Relaxed structures from a DFT study of the gas-phase protolysis Pt(NH2)Cl(CO)2 + NH3 → Pt(NH2)2(CO)2 + HCl

They can include metastable forms and fragments. Learned potentials proposed many of the starting structures.

A free molecule (2 C, 1 Cl, 2 H, 1 N, 2 O and 1 Pt atoms, singlet), relaxed in ωB97X-D3(BJ):
9
pbc="F F F"
Pt -0.172 0.006 0.266
C -2.005 0.107 0.885
O -3.064 0.116 1.281
C -0.457 0.7 -1.468
O -0.599 1.119 -2.511
Cl 0.319 -0.907 2.316
N 1.758 -0.079 -0.157
H 2.214 -0.713 0.489
H 2.007 -0.348 -1.101
